First-principles data

r2SCAN gives YNiAl$_3$ in #62 (relaxed using the r2SCAN functional, b the shortest axis and c the longest) a Sharvin conductance per unit area through the (111) plane of 0.524 ×10¹⁵ S/m².
PBEsol gives SrPd$_2$Bi$_2$ in #129 (r2SCAN-relaxed structure) (remark: without dispersion, so weakly bound layers or chains may lie too far apart) a Sharvin conductance per unit area through the (001) plane of 0.224 ×10¹⁵ S/m², a Sharvin conductance per unit area through the (100) plane of 0.450 ×10¹⁵ S/m², a Sharvin conductance per unit area through the (110) plane of 0.437 ×10¹⁵ S/m², a Sharvin conductance per unit area through the (101) plane of 0.434 ×10¹⁵ S/m² and a Sharvin conductance per unit area through the (111) plane of 0.428 ×10¹⁵ S/m².
r²SCAN + spin-orbit coupling gives Ni3Sn in P63/mmc (r2SCAN structure) a Sharvin conductance per unit area through the (0001) plane of 0.805 ×10¹⁵ S/m², a Sharvin conductance per unit area through the (10$\bar{1}$0) plane of 0.432 ×10¹⁵ S/m², a Sharvin conductance per unit area through the (11$\bar{2}$0) plane of 0.451 ×10¹⁵ S/m² and a Sharvin conductance per unit area through the (10$\bar{1}$1) plane of 0.660 ×10¹⁵ S/m².
HSE06 predicts that Zr$_2$Al$_3$ in #43 (structure optimized with r2SCAN, axes chosen so that b > a > c) has a Sharvin conductance per unit area through the (111) plane of 0.422 ×10¹⁵ S/m².
LAK gives NaSnS$_2$ in #166 (r2SCAN-relaxed structure) (remark: the lattice has imaginary phonons at 295 K in one or more functionals) a Sharvin conductance per unit area through the (0001) plane of 0.250 ×10¹⁵ S/m², a Sharvin conductance per unit area through the (10$\bar{1}$0) plane of 0.405 ×10¹⁵ S/m², a Sharvin conductance per unit area through the (11$\bar{2}$0) plane of 0.409 ×10¹⁵ S/m² and a Sharvin conductance per unit area through the (10$\bar{1}$1) plane of 0.399 ×10¹⁵ S/m².
RPBE gives D0a MoNi$_3$ (axes labelled so that a is shorter than b) (remark: not checked against measurements) a Sharvin conductance per unit area through the (001) plane of 0.384 ×10¹⁵ S/m², a Sharvin conductance per unit area through the (100) plane of 0.458 ×10¹⁵ S/m², a Sharvin conductance per unit area through the (010) plane of 1.16 ×10¹⁵ S/m², a Sharvin conductance per unit area through the (110) plane of 0.798 ×10¹⁵ S/m², a Sharvin conductance per unit area through the (101) plane of 0.448 ×10¹⁵ S/m² and a Sharvin conductance per unit area through the (011) plane of 0.800 ×10¹⁵ S/m².
r2SCAN predicts that Nb$_5$Ge$_3$B in #193 (r2SCAN-relaxed structure) has a Sharvin conductance per unit area through the (0001) plane of 0.542 ×10¹⁵ S/m², a Sharvin conductance per unit area through the (10$\bar{1}$0) plane of 0.435 ×10¹⁵ S/m², a Sharvin conductance per unit area through the (11$\bar{2}$0) plane of 0.437 ×10¹⁵ S/m² and a Sharvin conductance per unit area through the (10$\bar{1}$1) plane of 0.490 ×10¹⁵ S/m².
HSE06 predicts that YNiGe$_3$ in #65 (r2SCAN cell and atomic positions, with b > c > a) has a Sharvin conductance per unit area through the (001) plane of 0.413 ×10¹⁵ S/m², a Sharvin conductance per unit area through the (100) plane of 0.442 ×10¹⁵ S/m², a Sharvin conductance per unit area through the (010) plane of 0.190 ×10¹⁵ S/m², a Sharvin conductance per unit area through the (110) plane of 0.436 ×10¹⁵ S/m², a Sharvin conductance per unit area through the (101) plane of 0.397 ×10¹⁵ S/m² and a Sharvin conductance per unit area through the (011) plane of 0.407 ×10¹⁵ S/m².
r2SCAN gives LuPdIn in #189 (remark: not checked against measurements) a Sharvin conductance per unit area through the (0001) plane of 0.634 ×10¹⁵ S/m², a Sharvin conductance per unit area through the (10$\bar{1}$0) plane of 0.350 ×10¹⁵ S/m², a Sharvin conductance per unit area through the (11$\bar{2}$0) plane of 0.360 ×10¹⁵ S/m², a Sharvin conductance per unit area through the (10$\bar{1}$1) plane of 0.619 ×10¹⁵ S/m² and a ballistic conductance per area, mean over all planes of 0.495 ×10¹⁵ S/m².
LAK predicts that alpha-Al (remark: not checked against measurements) has a Sharvin conductance per unit area through the (001) plane of 1.44 ×10¹⁵ S/m², a Sharvin conductance per unit area through the (110) plane of 1.34 ×10¹⁵ S/m², a Sharvin conductance per unit area through the (111) plane of 1.37 ×10¹⁵ S/m² and a ballistic conductance per area, mean over all planes of 1.38 ×10¹⁵ S/m².
LAK predicts that HfP2 in Pnma (r2SCAN structure, axes b < a < c) has a Sharvin conductance per unit area through the (001) plane of 0.0775 ×10¹⁵ S/m², a Sharvin conductance per unit area through the (100) plane of 0.148 ×10¹⁵ S/m², a Sharvin conductance per unit area through the (010) plane of 0.116 ×10¹⁵ S/m², a Sharvin conductance per unit area through the (110) plane of 0.130 ×10¹⁵ S/m², a Sharvin conductance per unit area through the (101) plane of 0.131 ×10¹⁵ S/m² and a Sharvin conductance per unit area through the (011) plane of 0.114 ×10¹⁵ S/m².
TASK predicts that Ti$_3$B$_4$ in #71 (remark: not checked against measurements) has a Sharvin conductance per unit area through the (001) plane of 0.409 ×10¹⁵ S/m², a Sharvin conductance per unit area through the (100) plane of 0.724 ×10¹⁵ S/m², a Sharvin conductance per unit area through the (010) plane of 0.415 ×10¹⁵ S/m², a Sharvin conductance per unit area through the (110) plane of 0.614 ×10¹⁵ S/m², a Sharvin conductance per unit area through the (101) plane of 0.714 ×10¹⁵ S/m² and a Sharvin conductance per unit area through the (011) plane of 0.418 ×10¹⁵ S/m².
TASK gives L12 Mg$_3$In in #221 (remark: not checked against measurements) a Sharvin conductance per unit area through the (001) plane of 0.660 ×10¹⁵ S/m², a Sharvin conductance per unit area through the (110) plane of 0.672 ×10¹⁵ S/m², a Sharvin conductance per unit area through the (111) plane of 0.669 ×10¹⁵ S/m² and a ballistic conductance per area, mean over all planes of 0.670 ×10¹⁵ S/m².
PBEsol gives Lu$_2$ReC$_2$ in #62 (relaxed using the r2SCAN functional, b the shortest axis and c the longest) a Sharvin conductance per unit area through the (001) plane of 0.250 ×10¹⁵ S/m², a Sharvin conductance per unit area through the (100) plane of 0.320 ×10¹⁵ S/m², a Sharvin conductance per unit area through the (010) plane of 0.301 ×10¹⁵ S/m², a Sharvin conductance per unit area through the (110) plane of 0.321 ×10¹⁵ S/m², a Sharvin conductance per unit area through the (101) plane of 0.291 ×10¹⁵ S/m² and a Sharvin conductance per unit area through the (011) plane of 0.311 ×10¹⁵ S/m².
HSE06 predicts that Al3Ir in P63/mmc (remark: not checked against measurements; the lattice has imaginary phonons at 295 K in one or more functionals) has a Sharvin conductance per unit area through the (0001) plane of 0.322 ×10¹⁵ S/m², a Sharvin conductance per unit area through the (10$\bar{1}$0) plane of 0.229 ×10¹⁵ S/m², a Sharvin conductance per unit area through the (11$\bar{2}$0) plane of 0.230 ×10¹⁵ S/m², a Sharvin conductance per unit area through the (10$\bar{1}$1) plane of 0.248 ×10¹⁵ S/m² and a ballistic conductance per area, mean over all planes of 0.261 ×10¹⁵ S/m².
LAK gives antiperovskite Y3TlC in Pm-3m (r2SCAN structure) (remark: its Fermi surface is small, so slight doping could change this greatly) a Sharvin conductance per unit area through the (001) plane of 0.0259 ×10¹⁵ S/m², a Sharvin conductance per unit area through the (110) plane of 0.0234 ×10¹⁵ S/m² and a Sharvin conductance per unit area through the (111) plane of 0.0240 ×10¹⁵ S/m².
LAK gives Pd2B in Pnnm (r2SCAN structure, axes c < a < b) a Sharvin conductance per unit area through the (001) plane of 0.420 ×10¹⁵ S/m², a Sharvin conductance per unit area through the (100) plane of 0.579 ×10¹⁵ S/m², a Sharvin conductance per unit area through the (010) plane of 0.853 ×10¹⁵ S/m², a Sharvin conductance per unit area through the (110) plane of 0.689 ×10¹⁵ S/m², a Sharvin conductance per unit area through the (101) plane of 0.508 ×10¹⁵ S/m² and a Sharvin conductance per unit area through the (011) plane of 0.538 ×10¹⁵ S/m².
r2SCAN gives CaAg in Cmcm (remark: not checked against measurements) a Sharvin conductance per unit area through the (111) plane of 0.576 ×10¹⁵ S/m² and a ballistic conductance per area, mean over all planes of 0.550 ×10¹⁵ S/m².
LAK gives Ba$_3$Al$_2$Sn$_2$ in #71 (relaxed using the r2SCAN functional, a the shortest axis and c the longest) a Sharvin conductance per unit area through the (001) plane of 0.0449 ×10¹⁵ S/m², a Sharvin conductance per unit area through the (100) plane of 0.187 ×10¹⁵ S/m², a Sharvin conductance per unit area through the (010) plane of 0.144 ×10¹⁵ S/m², a Sharvin conductance per unit area through the (110) plane of 0.179 ×10¹⁵ S/m², a Sharvin conductance per unit area through the (101) plane of 0.183 ×10¹⁵ S/m² and a Sharvin conductance per unit area through the (011) plane of 0.141 ×10¹⁵ S/m².
PBEsol predicts that SrAu3Ge in P4/nmm (r2SCAN structure) has a Sharvin conductance per unit area through the (001) plane of 0.562 ×10¹⁵ S/m², a Sharvin conductance per unit area through the (100) plane of 0.515 ×10¹⁵ S/m², a Sharvin conductance per unit area through the (110) plane of 0.443 ×10¹⁵ S/m², a Sharvin conductance per unit area through the (101) plane of 0.586 ×10¹⁵ S/m² and a Sharvin conductance per unit area through the (111) plane of 0.549 ×10¹⁵ S/m².
HSE06 gives LaNiSi$_2$ in #63 (structure optimized with r2SCAN, axes chosen so that b > a > c) a Sharvin conductance per unit area through the (111) plane of 0.521 ×10¹⁵ S/m².
TASK gives Al$_2$NiSc in #63 (remark: not checked against measurements) a Sharvin conductance per unit area through the (111) plane of 0.519 ×10¹⁵ S/m² and a ballistic conductance per area, mean over all planes of 0.465 ×10¹⁵ S/m².
LAK gives D022 Al$_3$Hf in #139 (r2SCAN-relaxed structure) a Sharvin conductance per unit area through the (001) plane of 0.474 ×10¹⁵ S/m², a Sharvin conductance per unit area through the (100) plane of 0.522 ×10¹⁵ S/m², a Sharvin conductance per unit area through the (110) plane of 0.467 ×10¹⁵ S/m², a Sharvin conductance per unit area through the (101) plane of 0.516 ×10¹⁵ S/m² and a Sharvin conductance per unit area through the (111) plane of 0.476 ×10¹⁵ S/m².
PBEsol gives La$_2$PBr$_2$ in #164 (r2SCAN-relaxed structure) (remark: without dispersion, so weakly bound layers or chains may lie too far apart) a Sharvin conductance per unit area through the (0001) plane of 0.0290 ×10¹⁵ S/m², a Sharvin conductance per unit area through the (10$\bar{1}$0) plane of 0.276 ×10¹⁵ S/m², a Sharvin conductance per unit area through the (11$\bar{2}$0) plane of 0.277 ×10¹⁵ S/m² and a Sharvin conductance per unit area through the (10$\bar{1}$1) plane of 0.260 ×10¹⁵ S/m².
r2SCAN predicts that Hf$_2$Pd$_2$In in #127 (r2SCAN-relaxed structure) has a Sharvin conductance per unit area through the (001) plane of 0.705 ×10¹⁵ S/m², a Sharvin conductance per unit area through the (100) plane of 0.289 ×10¹⁵ S/m², a Sharvin conductance per unit area through the (110) plane of 0.265 ×10¹⁵ S/m², a Sharvin conductance per unit area through the (101) plane of 0.655 ×10¹⁵ S/m² and a Sharvin conductance per unit area through the (111) plane of 0.618 ×10¹⁵ S/m².
TASK gives CsCl-type RuAl (remark: not checked against measurements) a Sharvin conductance per unit area through the (001) plane of 1.27 ×10¹⁵ S/m², a Sharvin conductance per unit area through the (110) plane of 1.37 ×10¹⁵ S/m², a Sharvin conductance per unit area through the (111) plane of 1.39 ×10¹⁵ S/m² and a ballistic conductance per area, mean over all planes of 1.35 ×10¹⁵ S/m².
PBEsol gives La3Sn4 in Cmcm (r2SCAN structure, axes a < b < c) a Sharvin conductance per unit area through the (111) plane of 0.214 ×10¹⁵ S/m².
HSE06 gives Lu$_2$Cu$_2$In in #127 (r2SCAN-relaxed structure) a Sharvin conductance per unit area through the (001) plane of 0.748 ×10¹⁵ S/m², a Sharvin conductance per unit area through the (100) plane of 0.461 ×10¹⁵ S/m², a Sharvin conductance per unit area through the (110) plane of 0.439 ×10¹⁵ S/m², a Sharvin conductance per unit area through the (101) plane of 0.745 ×10¹⁵ S/m² and a Sharvin conductance per unit area through the (111) plane of 0.725 ×10¹⁵ S/m².
PBEsol gives LuSi in Cmcm (remark: not checked against measurements) a Sharvin conductance per unit area through the (001) plane of 0.784 ×10¹⁵ S/m², a Sharvin conductance per unit area through the (100) plane of 0.238 ×10¹⁵ S/m², a Sharvin conductance per unit area through the (010) plane of 0.316 ×10¹⁵ S/m², a Sharvin conductance per unit area through the (110) plane of 0.254 ×10¹⁵ S/m², a Sharvin conductance per unit area through the (101) plane of 0.605 ×10¹⁵ S/m² and a Sharvin conductance per unit area through the (011) plane of 0.741 ×10¹⁵ S/m².
r²SCAN + spin-orbit coupling gives NbRhP in #62 (relaxed using the r2SCAN functional, b the shortest axis and c the longest) a Sharvin conductance per unit area through the (001) plane of 0.417 ×10¹⁵ S/m², a Sharvin conductance per unit area through the (100) plane of 0.430 ×10¹⁵ S/m², a Sharvin conductance per unit area through the (010) plane of 0.503 ×10¹⁵ S/m², a Sharvin conductance per unit area through the (110) plane of 0.481 ×10¹⁵ S/m², a Sharvin conductance per unit area through the (101) plane of 0.424 ×10¹⁵ S/m² and a Sharvin conductance per unit area through the (011) plane of 0.488 ×10¹⁵ S/m².
PBEsol predicts that insizwaite (PtBi$_2$) (r2SCAN-relaxed structure) (remark: without dispersion, so weakly bound layers or chains may lie too far apart) has a Sharvin conductance per unit area through the (001) plane of 0.285 ×10¹⁵ S/m², a Sharvin conductance per unit area through the (110) plane of 0.278 ×10¹⁵ S/m² and a Sharvin conductance per unit area through the (111) plane of 0.275 ×10¹⁵ S/m².
PBEsol gives Ti6Ge5 in Ibam (r2SCAN structure, axes c < a < b) a Sharvin conductance per unit area through the (111) plane of 0.420 ×10¹⁵ S/m².